First-principles data

Boltzmann equation in r²SCAN+rVV10, with In's mass set to 300 run on TlSe-type TlInS2 (I4/mcm), temperature: 300, grain: 20, mass of: In, mass: 300.0 finished: average lattice thermal conductivity at 300 K for a grain size of 20 nm (BTE, r2SCAN, atomic mass of one element modified) = 0.67 W/(m K)
Boltzmann equation in r²SCAN, with Sb's mass set to 300 run on MgSb2O4 (P42/mbc, no. 135), temperature: 300, grain: 20, mass of: Sb, mass: 300.0 finished: average lattice thermal conductivity at 300 K for a grain size of 20 nm (BTE, r2SCAN, atomic mass of one element modified) = 1.91 W/(m K)
Boltzmann equation in r²SCAN, with Mg's mass set to 6 run on T2-MgAl2C2 (P-3m1), temperature: 300, grain: 20, mass of: Mg, mass: 6.0 finished: average lattice thermal conductivity at 300 K for a grain size of 20 nm (BTE, r2SCAN, atomic mass of one element modified) = 9.01 W/(m K)
Boltzmann equation in r²SCAN, with Na's mass set to 85.5 run on NiNaIO6 (P312, no. 149), temperature: 300, grain: 20, mass of: Na, mass: 85.5 finished: average lattice thermal conductivity at 300 K for a grain size of 20 nm (BTE, r2SCAN, atomic mass of one element modified) = 4.30 W/(m K)